Simulation summary

rhombohedral Hf₆Zn₇(101̄1) slab in R3̄m, 4.4 Å thick film by r2SCAN → electron work function 3.61 eV
Nb5C2 in C2/c, (001) surface, 13.6 Å film by HSE06 → electron work function 3.36 eV
iridium monoboride (IrB), film with its surfaces parallel to the (112̄0) planes, thickness: approx. 14 Å by PBEsol → electron work function 5.44 eV
tetragonal LaPdZnGa₂(100) slab in I4̄m2, 8.7 Å thick film by PBEsol → electron work function 3.63 eV
rhombohedral Ba₂RhNi₂(101̄0) slab in R3̄m, 3.7 Å thick film by r2SCAN (remark: doubtful: a label or description may not fit the structure that was computed) → electron work function 2.32 eV
orthorhombic Pd₅Sn₂(110) slab in Ibam, 11.5 Å thick film by r2SCAN → electron work function 4.65 eV
tetragonal TiSiSb(100) slab in P4/nmm, 10.8 Å thick film by SOGGA → electron work function 4.27 eV
tetragonal ScHf₄Rh₅(101) slab in P4/mmm, 12.6 Å thick film by r2SCAN+D3(BJ) → electron work function 3.69 eV
tetragonal Ti₅Zn₄Al(101) slab in P4/mmm, 8.3 Å thick film by r2SCAN → electron work function 4.04 eV
tetragonal Ti₄FeZn(101) slab in P4/mmm, 11.3 Å thick film by optB86b-vdW → electron work function 3.44 eV
hexagonal lead sulfide (PbS) in P6₃/mmc, (112̄0) face, 6.1 Å thick film by PBEsol → electron work function 4.39 eV; vs measured: PbS (Fm-3m): work function = 4.8 eV
rhombohedral Sc₄Ag₂InAl(101̄0) slab in R3̄m, 7.0 Å thick film by PBEsol → electron work function 3.65 eV
tetragonal BaIrPdIn₂(100) slab in P4/nmm, 7.0 Å thick film by PBEsol → electron work function 3.70 eV
cubic MnAu₂Zn(110) slab in Fm3̄m, 4.4 Å thick film by HSE06 → electron work function 4.33 eV
tetragonal BaRh₂GaAs(100) slab in I4mm, 4.2 Å thick film by r2SCAN+SOC → electron work function 4.47 eV
monoclinic YScFe₂CGe₂(010) slab in Cm, 3.9 Å thick film by PBEsol → electron work function 4.17 eV
TiPdP, (001) film, about 11 Å thick (on the ordered crystal's own axes) by HSE06 → electron work function 3.77 eV
tetragonal Ba₂InO₄(001) slab in I4/mmm, 19.8 Å thick film by r2SCAN → electron work function 4.20 eV
CoTeS, sheet by r2SCAN+SOC (remark: doubtful) → electron work function 4.54 eV
IrRh4 in R-3m, (10-11) surface, 9.3 Å film by PBEsol → electron work function 5.02 eV
tetragonal Ti₃WCo₂(101) slab in P4/mmm, 11.5 Å thick film by PBEsol → electron work function 4.14 eV
tetragonal Pt₄Ag(110) slab in I4/m, 13.3 Å thick film by vdW-DF3-opt2 → electron work function 5.62 eV
HfNbSn₂S₈, neutral Hf_{Sn} defect (site 1 of 2) in a sheet, 36 atoms/cell by SOGGA → electron work function 5.63 eV
monoclinic Pt₂NiCu₃(110) slab in C2/m, 10.1 Å thick film by HSE06 → electron work function 4.61 eV
cubic MgTaIrZn(110) slab in F4̄3m, 17.7 Å thick film by r2SCAN → electron work function 4.40 eV
trigonal Cd₂SnS₂Se(112̄0) slab in P3m1, 5.9 Å thick film by PBEsol → electron work function 4.50 eV
KYbS₂, film with its surfaces parallel to the (112̄0) planes, ~8 Å thick, outermost K replaced by Rb by PBEsol → electron work function 4.39 eV
MgVRu2 in P4/mmm, (110) surface, 6.3 Å film by PBEsol → electron work function 4.54 eV
trigonal YCu₂As₂(112̄0) slab in P3̄m1, 4.0 Å thick film by HSE06 → electron work function 4.56 eV
tetragonal VSnO₄(100) slab in I4₁md, 9.8 Å thick film by HSE06 → electron work function 5.62 eV
tetragonal YGeS(100) slab in P4/nmm, 11.2 Å thick film by PBEsol → electron work function 4.13 eV
monoclinic ZrSeTe in Cm, two-dimensional crystal, 1L by SG4 → electron work function 4.86 eV